Computed values

formula, symmetry, case, theory, remark, result
"SiO₂(101) (α-cristobalite, 4.9 single silanols/nm²)", -, "band of the torsion of OH bonded to Si (one mode per cell) at the reacting site after the step O-H* + HfCl4 → O-HfCl3* + HCl, 1.6 nm² surface cell", rev-vdW-DF2, not checked against measurements; the product may have lower forms, "infrared intensity (per cell, field normal to the surface) 2.9 km/mol"
freestanding rutile-type SnO₂ (P42/mnm) nanosheet with (101) faces and a thickness of 6 cation layers, -, each face with 1 extra O in peroxide form per 27 Å² surface cell, r2SCAN+rVV10, not checked against measurements, mean bond length of peroxide O bound to 2 cations (at the surface) 2.22 Å; mean Bader charge of peroxide O bound to 2 cations (at the surface) -0.67 e
gas-phase DI channel e⁻ + SrBr₂ → 2e⁻ + SrBr⁺ + Br, -, -, ωB97M-V//ωB97X-D3(BJ), not checked against measurements, thermochemical threshold energy at 0 K 9.85 eV
gaseous POI, -, name: iodooxophosphorus, binary-encounter-Bethe (BEB) theory on Hartree-Fock orbitals with an ωB97M-V threshold, not checked against measurements, total electron-impact ionization cross section at 70 eV 9.13 Å²; total electron-impact ionization cross section at 100 eV 8.64 Å²; total electron-impact ionization cross section at 200 eV 6.61 Å²; total electron-impact ionization cross section at 500 eV 3.78 Å²; total electron-impact ionization cross section at 1000 eV 2.27 Å²
clean W(110) compared with amorphous SiO₂ with an OH density of 4.1 nm⁻², -, "initial uptake of tricarbonyl(trimethylenemethane)ruthenium after the inhibitor acetylacetone (enol) (100 Pa; a layer with a one-molecule gap in each cell wherever it stays), under 10 Pa of precursor", transition-state theory on r2SCAN+rVV10 (no better than guessing on published processes), "this method missed its lab check on sticking probabilities; first steps on ideal surfaces, not a film's selectivity; one patch of a glass that a learned potential made; the reference surface relaxed to a lower form; the slab has a lower form; this approach missed its lab check on selectivity; uptake on W(110) may be too high", log10 of the uptake rate on W(110) over that on SiO2 (150 °C) 7.6
"adsorption structure of Br₂ on unterminated cubic TaN(100), distorted", -, "coverage 0.65 per nm², reacted: split into 2 × Br (on Ta), 1 Br-Br bond opened", rev-vdW-DF2, "the thin slab distorts; the surface is metastable, as it has a lower form", shortest bond from adsorbate Br to surface Ta 2.55 Å
gaseous WOCl4(NH2Me), -, -, PBE0-D3(BJ), -, W-O distance (centre to ligand) 1.673 Å; shortest W-Cl distance (centre to ligand) 2.298 Å; longest W-Cl distance (centre to ligand) 2.309 Å; W-N distance (centre to ligand) 2.428 Å; intrinsic atomic orbital charge on the central W 1.54 e; Bader charge on the central W 2.73 e
"Cl atom transfer from adsorbed AlCl₂I to the Al-terminated θ-CuAl₂(001) surface, leaving AlClI*", -, -, harmonic transition-state theory on optB88-vdW//rev-vdW-DF2, the same calculation in rev-vdW-DF2 missed its lab check on barriers, "log10 of the forward rate constant in s⁻¹ (200 °C) 8.8; log10 of the forward rate constant in s⁻¹ (300 °C) 9.5; log10 of the forward rate constant in s⁻¹ (400 °C) 9.9; log10 of the backward rate constant in s⁻¹ (300 °C, per site at unit coverages) 9.3; log10 of the reaction probability per collision from the gas (300 °C) 0.0"
amorphous indium gallium zinc oxide with an atomic ratio of In:Ga:Zn = 1:1:2, -, "O atom (bonded to 2 Ga and 1 Zn; 2.77 Å from the defect) at interstitial H (charge -1; as H on metal; nearest metals Zn at 1.7 Å, In at 1.9 Å, Zn at 2.7 Å, Ga at 2.9 Å and Zn at 3.4 Å)", DFT-r2SCAN, "not checked against measurements; a learned potential made the glass; usually not the lowest form at this charge; includes a lasting rearrangement of the glass; without the cell's charged background, about 0.2 eV higher per unit of positive charge; with the core hole its sign may differ", initial-state O 1s binding-energy shift (relative to its element's mean in the defect-free film) 0.40 eV; initial-state O 1s binding-energy shift (relative to the same atom without the defect) 0.02 eV
clean (110) surface of tungsten, -, "MoO2Cl2 adsorbed on a full inhibitor layer of dichlorodimethylsilane (bound by SiMe2Cl2 → SiC2H6* + 2 Cl*; 2.0 per nm²), less one molecule per cell,, 10 Pa gas pressure, 1.48 nm² cell", transition-state theory on r2SCAN+rVV10, not checked against measurements; with estimated vibrations, "log10 of the equilibrium fractional coverage by the intact molecule, ignoring reactions (400 °C) 0.0"
bare Pt(111), -, "one impact of a neutral 6.8 eV Xe atom, incident at 45° from the normal, on a line that passes 0.89 Å from Pt at the top and 1.11 Å from Pt at the top, slab at 0 K", r2SCAN molecular dynamics, "not checked against measurements; one trajectory, not a mean", kinetic energy of the reflected Xe 3.38 eV; share of its energy that the reflected Xe keeps 49.7 %; exit angle of the reflected Xe (from the normal) 47 degrees; scattering angle of the reflected Xe (from its incident direction) 88 degrees
gas-phase dissociative ionization e⁻ + SiMeEt → SiEt + CH3⁺ + 2 e⁻, -, -, ωB97M-V//ωB97X-D3(BJ), not checked against measurements, thermochemical threshold energy at 0 K 12.97 eV
Ga₂O₃ in the amorphous state, -, "O atom (neighbours Ga at 1.85 Å (which has 3 O), Ga at 1.87 Å (5 O), Ga at 1.95 Å (5 O); 3.43 Å from the defect) at an O vacancy holding one H (charge 0; as H on metal; the missing O was bonded to 3 Ga; nearest metals Ga at 1.8 Å, Ga at 2.2 Å, Ga at 2.2 Å, Ga at 3.0 Å and Ga at 3.2 Å)", LAK on r2SCAN geometries, not checked against measurements; a learned potential made the glass; this form is never the stable one in HSE06, isotropic ¹⁷O hyperfine coupling -48.1 MHz; principal ¹⁷O hyperfine value (smallest in size) -40.6 MHz; principal ¹⁷O hyperfine value (middle in size) -41.0 MHz; principal ¹⁷O hyperfine value (largest in size) -62.6 MHz
the reaction SiHN(CH3)2* → N(CH3)2* + SiH* on Co/Si-terminated CoSi(100), -, -, r2SCAN+rVV10//rev-vdW-DF2, the same calculation in rev-vdW-DF2 missed its lab check; the slab's lower magnetic state isn't used, activation barrier from the adsorbed reactant 1.03 eV
(325̄2) TB in hcp-Zr, -, -, PBEsol + Landauer transport, the same calculation in r2SCAN missed its lab check; may include another fault beside the boundary; a lower structure may exist; may depend on the cell's size, specific resistance 2.18 fΩ m²; mean electron reflection probability 53.3 %; Landauer conductance per area 0.2440 ×10¹⁵ S/m²
VSi2, P6222, "(11-22) surface, outer planes as cut: VSi2/Si/VSi/VSi2 at depths of 0.0/1.2/1.3/1.6 Å", RPBE//rev-vdW-DF2, not checked against measurements, surface energy 2.12 J/m2